Calculated properties

Th2BeSi2 (P4/mbm) by the learned potential PET-MAD, at its own relaxed structure and not DFT's -> equilibrium volume predicted by a machine-learned interatomic potential 21.15 Å^3/atom, MLIP formation energy (MLIP-relaxed structures) -0.402 eV/atom, MLIP energy above competing phases (MLIP-relaxed structures) 297 meV/atom
Zr3Ti2Mn3 (P6/mmm) by DFT (r2SCAN) -> max. atomic moment 3.13 μ_B, saturation magnetisation μ_0M_s 0.07 T, absolute spin polarisation at the Fermi level 9 %, min(E_non-FM) − E_FM -150 meV per magnetic atom